We ran GGA-PBEsol on InAl₂As₃ [Cm, monoclinic] and found that its mean distance from the As site to its 4 nearest neighbours is 2.518 Å.